DFT results

We ran r2SCAN meta-GGA on HfRe2 (P63/mmc, #194) and found that its avg. Bader charge (Hf) is 1.68 e and its avg. Bader charge (Re) is -0.84 e.